Computed values

Sb4TeSe3Br4 in P3m1
functional: optB86b-vdW
V/N: 31 Å³ per atom

Au5In2 in C2/c
functional: PBEsol
V/N: 18 Å³ per atom